Ac2HfN2S2 [No. 139], +1.5% uniaxial strain along [001] / PBEsol / effective mass of electrons 0.41 m₀
Ta2Mo4C3 [C2/m], -2.4% biaxial strain in the (001) plane, other dimensions held / MACE-MPA-0 (machine-learned potential) / ΔE vs. the undeformed cell 31.40 meV/atom / half-trace of the in-plane stress tensor (compression negative) -17.71 GPa